DFT results

Crystal; Case; Theory; Remark; Ionization energy [eV]
SnSSe; 2D sheet, uniaxial strain of -2.4% parallel to the shortest primitive vector; r2SCAN; doubtful; 6.5
In5GaTe4Se2; 2D sheet; PBEsol; -; 5.5
tin ditelluride (SnTe2); 2D sheet; r2SCAN; -; 5.4
CaCdCl4; sheet, +3% uniaxial strain in its plane, at right angles to a shortest lattice vector; revPBE+D3; -; 8.1
BeSiCS; 2D sheet; HSE06; doubtful; 5.4
SnSb2Se2Te2; 2D sheet, +3.2% uniaxial strain along the shortest lattice vector, other dimensions fixed; RPBE; doubtful; 4.6
gallium(II) selenide (GaSe); 2D sheet, uniaxial strain of -1% parallel to the shortest primitive vector; PW91; -; 5.9
In6TeS5; 2D sheet; PBEsol; doubtful; 6.3